Computed values

At the ωB97M-V//ωB97X-D3(BJ) level, gaseous Re(CH3O)F5 shows a multiplicity of the most stable spin state of 2. At the ωB97M-V//ωB97X-D3(BJ) level, gaseous CoH(CH3O)(CO)3 shows a multiplicity of the most stable spin state of 2. According to ωB97M-V//ωB97X-D3(BJ), gaseous Co(acac)I (acac: acetylacetonate) has a multiplicity of the most stable spin state of 4. At the ωB97M-V//ωB97X-D3(BJ) level, gaseous Ru(N(CH3)2)F4 shows a multiplicity of the most stable spin state of 2.